With r2SCAN, we obtain for Ni at the Σ13 (510) symmetric tilt grain boundary about [001] in fcc Cu (solute swapped for a Cu atom 3.1 Å from the plane of the boundary, one per 0.98 nm² of boundary area) (remark: this method missed its lab check) a ΔE_seg (bulk Cu substitutional reference, negative = exothermic segregation) of 0.01 eV.